Computed values

When hexagonal Y$_{6}$IrTeSe in P$\bar{6}$2c is calculated with DFT-PBEsol, the volume per atom is 24.8 Å3/atom. We ran DFT (r2SCAN) on InAl3As2P2 in Pm (on the lattice of GaAl3As2P2) and found that its average nearest-neighbor distance is 2.365 Å and its mean distance d$_{avg}$ of the 4 nearest atoms from the In site is 2.514 Å. When C3Se2 in Cmce is calculated with DFT (r2SCAN), the theoretical band gap is 1.48 eV. When monoclinic InGaAlSe$_{3}$ in Cm (on the lattice of InGaAlTe3) is calculated with r²SCAN+D3(BJ), the theoretical band gap is 1.07 eV. When orthorhombic CoNiB$_{2}$ in Amm2 is calculated with PET-OMat-S (machine-learned potential), the lowest optical phonon frequency at Γ (imaginary shown as negative) is 225.8 1/cm. We ran DFT (r2SCAN) on C14 TaCr$_{2}$ and found that its electronic density of states near the Fermi level (within about 0.4 eV) is 0.880 states/eV per atom. When hexagonal LiBaBi in P6$_{3}$/mmc is calculated with DFT (LDA), the volume per atom is 31.1 Å3/atom. We ran RPA@r²SCAN on rhombohedral Nb$_{2}$Cr$_{3}$Mo in R$\bar{3}$m and found that its ΔE$_{f}$ is -0.01 eV/atom. When cubic K$_{3}$SbO$_{4}$ in P$\bar{4}$3n (-1.5% biaxial strain in the (001) plane) is calculated with hybrid DFT (HSE06), the theoretical E$_{g}$ (direct) is 4.504 eV, the ΔE vs. the undeformed cell is 2.481 meV atom⁻¹ and the mean biaxial stress (tension positive) is -1.135 GPa. We ran DFT (r2SCAN) on trigonal Mg$_{2}$PbS$_{3}$ in P$\bar{3}$m1 and found that its lattice parameter a is 3.827 Å, its c-axis lattice parameter is 9.661 Å, its ρ$_{calc}$ is 4.769 g/cc and its average nearest-neighbor distance is 2.682 Å. When In5Ga3As8 in C2/m is calculated with SevenNet-0 (machine-learned potential), the bulk modulus K is 65 GPa. When monoclinic Ta$_{2}$W$_{3}$CrN$_{6}$ in C2/m is calculated with DFT (r2SCAN), the volume per atom is 10.0 Å3/atom. When L21 ZrCo$_{2}$Al is calculated with MS0, the magnetic moment is 0.25 μB/atom. When it is measured, the saturation moment per atom is 0.152 μB (at 4.2 or 5 K). When tetragonal Co$_{3}$AgNi$_{4}$ in P4/mmm is calculated with DFT (r2SCAN), the volume per atom is 11.5 Å3/atom. When B2 IrAl in Pm-3m (-0.75% uniaxial strain along [001]) is calculated with hybrid DFT (HSE06) (remark: doubtful: the average over energy may be far from the value at the Fermi level itself, and can even change the other way), the electronic density of states near the Fermi level (within about 0.2 eV) is 0.152 states/eV per atom. When hexagonal YPd$_{2}$In$_{3}$ in P6/mmm is calculated with PET-OMAD-S (machine-learned potential), the stiffness matrix element C44 is 49.54 GPa, the polycrystalline Poisson's ratio ν (Hill average) is 0.305, the longitudinal acoustic velocity (polycrystalline average) is 4.271 km s⁻¹, the transverse elastic wave velocity in the polycrystal is 2.260 km s⁻¹ and the elastic-constant Debye temperature T$_{D}$ is 273.9 K. We ran hybrid DFT (HSE06) on ScAuIn5 in P4/mmm (-3% uniaxial strain along [001], other dimensions held) and found that its theoretical band gap is 0.00 eV. When monoclinic W$_{4}$S$_{3}$Se$_{5}$ in Pm (-1.6% biaxial strain in the (001) plane) is calculated with rev-vdW-DF2, the volume per atom is 19.1 Å3/atom. We ran r²SCAN+D3(BJ) on monoclinic TeAsI in C2/m and found that its ΔE$_{f}$ is -0.24 eV/atom. We ran DFT (r2SCAN) on Pb2AlNbO6 in Fm-3m and found that its bulk modulus K is 190 GPa. When orthorhombic PdGe$_{2}$ in Cmce (+4.5% uniaxial strain along [001]) is calculated with DFT (r2SCAN), the volume per atom is 17.6 Å3/atom. We ran PBEsol+DMFT on tetragonal VRe$_{8}$ in I4/mmm and found that its largest paramagnetic-state d-shell local moment at long times is 0.128 μ_B, its maximum short-time (τ = 0) d-shell moment is 1.737 μ_B and its quasi-particle mass in units of the bare band mass is 1.030. We ran DFT-PBEsol on cubic NbO$_{2}$ in Fm$\bar{3}$m and found that its longitudinal acoustic velocity (polycrystalline average) is 7.373 km s⁻¹, its transverse elastic wave velocity in the polycrystal is 3.087 km s⁻¹ and its elastic-constant Debye temperature T$_{D}$ is 481.3 K. In the lab, NbO2 (low-temperature phase (distorted rutile), I41/a) shows a Debye temperature of 596 K (from elastic constants). In the lab, NbO2 (tetragonal, I41/a) shows a longitudinal speed of sound of 7.832 km/s (296 K, Hill average from single-crystal constants, ultrasonic pulse) and a transverse speed of sound of 4.041 km/s (296 K, Hill average from single-crystal constants, ultrasonic pulse). We ran DFT (r2SCAN) on orthorhombic SnGe$_{3}$Si$_{6}$ in Imm2 and found that its ΔE$_{f}$ is 0.06 eV/atom.